We ran r2SCAN+rVV10 on the (101) surface plane of SrSc2Se4 (No. 62) (Se-terminated, with ScSe, Se and Se beneath, from the bulk band edges) and found that its E_vac − E_CBM is 4.8 eV.
When the (010) surface plane of La5MnOs3O16 (No. 2) (O-terminated, with O, O, La, LaOs, La, O, O, 2 O, O, 2 O and Os beneath, from the bulk band edges) is calculated with r2SCAN+U, the E_vac − E_CBM is 3.3 eV.
We ran HSE06 on the (010) surface plane of CoCl2·H2O (No. 33) (Cl-terminated, with Cl and Co beneath, from the bulk band edges) and found that its E_vac − E_CBM is 4.2 eV.
We ran r2SCAN+U on the (110) surface of Ag2MgFeF7 (Imma) (ending in half a plane of F over F and F, from the bulk band edges) and found that its E_vac − E_CBM is 4.7 eV.
When the (001) surface of Gd2GeO5 (Pnma) (ending in O over Gd, from the bulk band edges) is calculated with r2SCAN, the E_vac − E_CBM is 1.6 eV.
When the (100) surface of RbCrO3Cl (P21/c) (ending in O over Rb, from the bulk band edges) is calculated with HSE06, the E_vac − E_CBM is 4.1 eV.
We ran HSE06 on the (001) surface plane of MgCd3Te4 (No. 38) (terminated by half a plane of Cd, with 2 Te beneath, from the bulk band edges) and found that its E_vac − E_CBM is 3.8 eV.
When the (100) surface plane of TmNiBi (No. 216) (Ni-terminated, with TmBi beneath, from the bulk band edges) is calculated with HSE06 (remark: 4f levels left out), the E_vac − E_CBM is 3.4 eV.